DFT results

Q: What does r²SCAN+rVV10 give for H-saturated Si(110) (one H bonded to each top Si atom) after 2.4 HF per nm² have been adsorbed (surface unit cell of 1.25 nm²) (remark: a rebuilt layer, which a real surface needn't reach; from a provisional projection)?
A: The mean F-Si ICOHP (added F bonded to 1 Si) is -8.69 eV and the mean F-Si bond order ICOBI (added F bonded to 1 Si) is 0.68.

Q: What does r²SCAN+rVV10 give for F-substituted β-Si₃N₄(101̄0) (1.5 N nm⁻² removed from the bare surface, 3 F added per N removed) (surface unit cell of 1.32 nm²) (remark: a rebuilt layer, which a real surface needn't reach; from a provisional projection)?
A: The mean F-Si ICOHP (added F bonded to 1 Si) is -9.03 eV and the mean F-Si bond order ICOBI (added F bonded to 1 Si) is 0.68.

Q: What does r²SCAN+rVV10 give for α-cristobalite SiO2(101) with 4.9 single silanols per nm², after replacing 1.2 OH per nm² by F (1.63 nm² cell) (remark: from a provisional projection)?
A: The mean F-Si ICOHP (added F bonded to 1 Si) is -9.05 eV and the mean F-Si bond order ICOBI (added F bonded to 1 Si) is 0.67.

Q: What does r²SCAN+rVV10 give for initially bare Si0.5Ge0.5(100), with buckled dimers (p(2×2)), after adsorbing 6.5 F per nm² (surface unit cell of 1.23 nm²) (remark: a rebuilt layer, which a real surface needn't reach; from a provisional projection; one random arrangement of the alloy)?
A: The mean F-Si ICOHP (added F bonded to 1 Si) is -8.40 eV and the mean F-Si bond order ICOBI (added F bonded to 1 Si) is 0.67.